Simulation summary

DD-RSH-CAM run on YAl3N4 in Cm, Rh_Al center, ordered alloy, Wyckoff position 2a, coordinated by 4 N at an average distance of 1.95 Å (remark: less sure for a partly filled d or f shell) finished: (2+/+) double donor level above the valence band = 1.12 eV, (2+/+) double donor level below the conduction band = 3.14 eV, (+/0) donor level above the valence band = 1.49 eV, (+/0) donor level below the conduction band = 2.77 eV, (0/-) acceptor level above the valence band = 2.30 eV, (0/-) acceptor level below the conduction band = 1.96 eV
rev-vdW-DF2//r2SCAN+rVV10 run on α-AlF3(01-12) carrying one AlF3 adspecies, reaction Al(tfac)2* + F* + Htfac(g) → Al(tfac)3* + HF(g) (tfac = trifluoroacetylacetonate) at the added Al atom (originally bonded to 5 F), A = 1.92 nm² per surface cell (remark: not checked against measurements; a state may be metastable) finished: reaction energy of the ligand's uptake = 0.00 eV
HSE06 on r2SCAN+rVV10 geometries run on polar orthorhombic ZrO2 (space group 29) with cation-site Zn at 3.12% and compensating O vacancies on 1.56% of the O sublattice, (111) epitaxial film, biaxial strain of 0%, alloy modelled by one Zr31ZnO63 SQS, spatially uniform switching via a tetragonal structure finished: calculated band gap (at the transition state) = 5.33 eV
RPBE on r2SCAN geometries run on zirconium carbide in Fm-3m, Ir diffusion by exchange with a vacancy, substitutional on the Zr site, paired with V_Zr (remark: the same calculation in r2SCAN missed its lab check; a lower path may be missing) finished: diffusion activation energy at constant vacancy concentration = 2.83 eV
r2SCAN on HSE06 geometries run on zircon-type hafnium silicate, Y_Hf–Y_Hf, charge 0, spin 1, about C2h symmetry, nucleus: Si with 4 O at 1.59 to 1.68 Å, 1.68 Å from the atom with the most spin, mean of 2 alike finished: integrated spin magnetization in the atom's Voronoi volume = -0.014 electrons
r2SCAN run on Mg at the Σ11 symmetric tilt grain boundary of bcc Mo with boundary plane (113) and tilt axis [1-10], A = 0.99 nm² per solute (remark: only its sign was checked against measurements) finished: Rice-Wang change in cleavage work per impurity atom (negative when embrittling), impurity at its minimum-energy site on either cleaved surface = -0.79 eV, segregation-induced change in ideal work of fracture per unit area, solute at its most stable site on either fracture surface = -0.13 J m⁻²
PBEsol ΔSCF on HSE06 geometries run on SiO2 on Si(001), O atom (bonded to 2 Si at 1.63 Å with an angle of 144°; 3.1 Å from the defect's centre; 1.0 Å into the Si from the interface) at a Si dangling bond (backed by three Si, a model of the Pb1 centre) with B in place of the Si (charge -1; spin moment 1 μB; 1.0 Å into the Si from the interface) in a stack (remark: atoms' shifts narrowly missed their lab check; one small model of the interface; includes this model's interface dipole) finished: initial-state O 1s CLS vs. the mean line of the defect-free a-SiO2 interior = -0.78 eV, final-state shift ΔEFS(O 1s) vs. the mean line inside a-SiO2 without the defect = -1.36 eV
r2SCAN run on amorphous oxide of In and Zn in the atomic ratio 1:3, Zn atom (bonded to 4 O; 3.37 Å from the defect) at an O vacancy holding one H (charge -1; as H on metal; the missing O was bonded to 3 In and 1 Zn; nearest metals Zn at 1.8 Å, In at 1.9 Å, Zn at 2.0 Å, In at 2.8 Å and In at 3.7 Å) (remark: not checked against measurements; a learned potential made the glass; it may ionize in a larger cell; metals trap two of the electrons, and in HSE06 such forms are almost never as stable as charge +1; includes a lasting rearrangement of the glass; without the cell's charged background, about 0.2 eV higher per unit of positive charge; with the core hole its sign may differ) finished: Zn 1s binding energy shift without final-state effects, relative to the Zn average in the defect-free film = -0.05 eV, change in the atom's initial-state Zn 1s binding energy on introducing the defect = -0.25 eV
PBE0-D3(BJ) on r2SCAN+rVV10 geometries run on SnO2 (amorphous), reaction Sn-O + H2O → Sn-OH + H-O of one molecule with one Sn-O bond, at a typical 2.04 Å bond making Sn–O–Sn angles of 109° and 133°, target Sn bonded to 7 O, leaving O to 3 Sn (remark: the same calculation in r2SCAN+rVV10 missed its lab check on reaction energies; a learned potential made the glass; other bonds change too; the search is unsure in glasses with a metal) finished: E(product) − E(empty glass) − E(free molecule) = 0.97 eV
r2SCAN run on amorphous Ga-Zn oxide (Ga:Zn = 5:1), O atom (bonded to 3 Ga; 3.19 Å from the defect) at interstitial H (charge +1; as a hydroxyl; nearest metals Ga at 2.4 Å, Ga at 2.4 Å, Ga at 2.4 Å, Ga at 2.5 Å and Ga at 2.9 Å) (remark: not checked against measurements; a learned potential made the glass; without the cell's charged background, about 0.2 eV higher per unit of positive charge; with the core hole its sign may differ) finished: O 1s binding energy shift without final-state effects, relative to the O average in the defect-free film = 0.55 eV, change in the atom's initial-state O 1s binding energy on introducing the defect = 0.49 eV
r2SCAN run on zirconium disilicide in Cmcm, C49 structure with c < a < b, stretched along [001], all other stresses fully relaxed finished: true stress at 1% tensile strain = 2.51 GPa, true stress at 2.5% tensile strain = 6.13 GPa, true stress at 5% tensile strain = 11.6 GPa, true stress at 7.5% tensile strain = 15.5 GPa
r2SCAN run on C on O's site with added H near the interface of amorphous HfO2 on amorphous InGaZnO4, 3.7 Å into the amorphous InGaZnO4 from interface 2 (remark: one site in one model; one charge is only metastable; the glass itself may hold the carrier; the passivant doesn't stay bonded at the defect; includes a wider rearrangement of the stack; its depth differs with its charge; the same calculation in HSE06 missed its lab check) finished: thermodynamic charge-state transition energy (+7/+5) measured from the valence band top of amorphous InGaZnO4 = 1.57 eV
r2SCAN run on luzonite-type Ga3AlAs4, Ta_Ga center, ordered alloy finished: net atomic charge of Ta from Bader analysis, defect charge state +2 = 1.60 e, net atomic charge of Ta from Bader analysis, defect charge state +1 = 1.47 e, net atomic charge of Ta from Bader analysis, defect charge state 0 = 1.29 e
ωB97M-V//r2SCAN+rVV10 run on C2H6 on GaN(0001) terminated by a 3:1 mix of NH2 and NH3 on the top Ga atoms, 0.95 intact molecules per nm² (remark: not checked against measurements; the slab has an unscreened polarization field) finished: E_slab+ads − E_slab − E_ads,free = -0.22 eV
r2SCAN run on monoclinic (P21/c) HfO2 with La on 12.5% of the cation sites and compensating vacancies on 3.12% of the O sites, with the dopants filling adjacent cation planes in turn, normal to the polar phase's a axis, fully relaxed Hf28La4O62 supercell (remark: not checked against measurements) finished: ε∞ (mean) = 4.51
ωB97M-V/SMD//B3LYP-D4 run on Ga(OH)2(H2O)-PH2 + H2O2 reaction in water (Ga–P bond oxidation, cluster model of GaP), microsolvated by 6 additional H2O, c(etchant) = 1 mol/L, oxidation in multiple steps (remark: this method missed its lab check; probably too high, as this functional overestimates saddles with a long O-O bond; includes the metal's uptake of water; the metal may hold too few waters) finished: Gibbs free energy of TS3 relative to separated reactants, P-O formation with Ga-P and O-O cleavage and H transfer, at 25 °C = 93.0 kJ/mol
rev-vdW-DF2 run on bare (110)-oriented RuAl surface, ordered monolayer of the phosphonic acid C6H7O3P (R-PO(OH)2 → RPO3* + H2, R = phenyl) (remark: this kind of calculation missed its lab check; r2SCAN+rVV10's magnetism here may be an artefact; at one density or more, the molecules pull a cation off the surface, and may etch it) finished: molecular surface concentration (3.19 or 3.99, whichever has the lower energy per molecule) = 3.19 molecules/nm²
HSE06 run on C dangling bond back-bonded to three C atoms near the SiO2/diamond(111) interface, 0.7 Å into the diamond from interface 1, total charge 0, reaction: C• + H2O → C-OH + H (remark: one path at one site in one model; not checked against measurements) finished: forward activation energy = 3.30 eV, Ea,rev = 0.83 eV, reaction energy = 2.47 eV
DD-RSH-CAM run on Zn4SeS3 in P-43m, Bi_Zn center, ordered alloy finished: no-phonon line energy for hole trapping by the defect in charge state 0 = 2.62 eV, Franck–Condon shift for hole capture at charge 0 = 0.67 eV, mean phonon energy of the q → q + 1 hole-capture transition with q = 0 = 21 meV, lower limit of the Huang-Rhys parameter for hole capture at q = 0 = 31.7, classical barrier ΔEb for non-radiative hole capture in the 0 charge state = 1.44 eV, emission peak energy for radiative hole capture in charge state 0 = 1.96 eV
PBEsol at r2SCAN's lattice run on ferroelectric orthorhombic hafnium oxide, N_O–Y_Hf, charge +1, at a 3-fold site of O, C1 symmetry, local vibrational mode: the only one, mainly a stretch of O-N (remark: its lab check passed, but had no case like this) finished: vibrational frequency in the harmonic approximation = 1059 cm-1
r2SCAN+rVV10 run on α-cristobalite SiO2(101) with 4.9 single silanols per nm², band of the Si-O stretch of OH bonded to Si (mixed with the bend of OH bonded to Si; motion of the slab's own bonds; the lower in wavenumber of 2 such; 2 modes per cell) at the reacting site before the step O-SiMe3* + SiH2Cl2 → O-SiH2Cl* + SiMe3Cl (earlier: SiMe3(NMe2) binds at O-H and loses NMe2 as HNMe2), 1.6 nm² cell (remark: such values missed their lab check in r2SCAN+rVV10) finished: harmonic wave number of the lowest-energy mode in the band = 892 cm-1, harmonic wavenumber of the highest mode in the band = 910 cm-1, harmonic infrared absorption frequency for surface-normal polarisation = 907 cm-1, infrared absorption wavenumber (harmonic approx., in-plane field) = 897 cm-1
r2SCAN on r2SCAN+rVV10 geometries run on bare Cu(100) surface, surface Cu atom (bonded to 8 Cu, and to Si of the adsorbate; level with the adsorbate-free surface's top heavy atom) beside reacted SiCl4 (split into Cl3Si (on Cu) and Cl (on Cu)), adsorbed at an areal density of 0.99/nm² (remark: other products may be lower) finished: Bader atomic charge q(Cu) in the electronic ground state = -0.17 e, Bader charge of Cu with the core hole (hole charge included) = 0.36 e
r2SCAN+rVV10 run on one Ti adatom on adsorbate-free wurtzite ZnO(10-10) finished: nearest-neighbor O distance at the saddle point of the minimum-barrier hop = 1.80 angstrom, saddle-point height over the outermost atom of the clean surface, lowest-energy hopping path = 1.61 angstrom, net Bader charge at the saddle point of the lowest-energy hopping path = 1.05 e, abs(μ_spin) on the adatom (Hirshfeld, easiest-hop saddle) = 1.89 Bohr magnetons
r2SCAN+rVV10 run on C2H4 on fluorinated monoclinic ZrO2(-111) with 18.0 F/nm², 0.75 intact molecules per nm² (remark: the surface is metastable, as it has a lower form) finished: E_def,surf = 0.13 eV, adsorbate contribution to the deformation energy = 0.00 eV, E_int between the deformed adsorbate and surface = -0.61 eV, non-local van der Waals contribution to the adsorption energy = -0.23 eV, ΔE_ZPE on adsorption = 0.07 eV, highest adsorbate harmonic frequency = 3235 cm-1
r2SCAN+rVV10 run on polar o-HfO2 co-doped on the cation sublattice with Ga (9.38%) and V (9.38%), zero external stress, random alloy modelled by one Hf26Ga3V3O64 SQS (remark: not checked against measurements; uncertain, as one strain is very soft) finished: Hill average of the bulk modulus, KH = 164 GPa, shear modulus (Voigt–Reuss–Hill average) = 80 GPa
optB88-vdW//rev-vdW-DF2 run on AlH3(N(CH3)3) adsorbed on Al/Ni-terminated NiAl(110) precovered with 3.0 Me-amd per nm², 1.64 nm² cell, Me-amd: N,N'-dimethylacetamidinate (remark: the same calculation in rev-vdW-DF2 missed its lab check on clean surfaces) finished: chemisorption or physisorption energy (negative if bound) = -0.57 eV
TASK run on Zn substituting for Al near the a-Al2O3/a-In3GaZn2O8 interface, a-Al2O3 side, 1.2 Å from interface 2, site with 4 O nearest neighbors (remark: one site in one model; shallow levels aren't counted) finished: stable charge state across the a-In3GaZn2O8 band gap = -1 e
RPBE run on Mg substituting for Ni at the coincidence interface of NiAl(110) with O-terminated α-quartz SiO2(0001), one solute atom per 1.74 nm², matched at 15:8 surface cells, rotated by 30°, SiO2 strained by 2.9% and 0.8% (remark: not checked against measurements; an idealized interface, with no sites tried inside the SiO2; the partner has distorted; the solute relaxes over 1 Å off that site) finished: min E_seg vs. substitutional solute in bulk NiAl (E_seg < 0: segregation favored) = -3.05 eV
rev-vdW-DF2 run on reaction Ru(chd)(CO)3* → Ru(CO)3* + chd* on Ru(10-15) precovered with 5.9 NH per nm², 1.69 nm² cell, chd: 1,3-cyclohexadiene (remark: this method missed its lab check on clean surfaces' barriers; the layer rearranges into a higher form than its reference, and a lower one may exist; an adsorbed state may be short-lived; the search may have missed a lower arrangement of the layer; DFT didn't follow the whole path) finished: reaction barrier measured from the adsorbed reactant = 1.41 eV
HISS run on 2H-WS2 in P63/mmc, interstitial H, net spin 0 μB at charge +1 and 1 μB at charge 0, in a metastable form at charge +1 (remark: one vibration describes it poorly; from an extrapolated curve; such barriers missed their lab check, and real ones can be far lower) finished: ΔEb for electron capture, q = +1 (classical, from potential energy curves along the configuration coordinate) = 0.02 eV, Eb (Marcus), electron capture, q = +1 = 0.01 eV, Marcus-theory energy barrier to hole capture, initial charge 0 = 0.02 eV
rev-vdW-DF2 on r2SCAN+rVV10 geometries run on one Na atom on free-standing monolayer graphene with a single C vacancy at 2% biaxial stretching (remark: the same calculation in r2SCAN+rVV10 missed its lab check) finished: energy relative to an adatom on the pristine sheet at its deepest site = -1.09 eV
rev-vdW-DF2 run on elementary step Mo(NH3)(PF3)4* → Mo(PF3)4* + NH3* on the Mo/N termination of β-Mo2N(001) (remark: further bonds break past the saddle) finished: molybdenum-nitrogen distance in the activated complex (bond being broken) = 2.62 angstrom, magnitude of the imaginary vibrational wavenumber at the saddle point, slab kept rigid = 195 cm-1, Bader charge on the adsorbate in the transition state (net) = -0.94 e, zero-point vibrational energy correction to the forward reaction barrier = -0.06 eV